- RbK2Cu3Cl6 [No. 12]: optB88-vdW highest zone-centre vibration of the computed cell 392.3 cm⁻¹, energy of mixing from KCuCl2 and RbCuCl2 in the R-3m structure 0.401 meV/atom
- BaCaF$_2$Br$_2$ [P4mm]: PET-MAD-S 1.6 (machine-learned potential) (remark: without LO-TO splitting) highest zone-center phonon frequency 292 cm-1
- Zn$_2$ZrO$_4$ [Imma]: HSE06 computed band gap 3.9 eV
- CsRb$_2$KS$_2$ [P$\bar{4}$m2], +3.6% uniaxial strain along [100]: HSE06 computed band gap 2.8 eV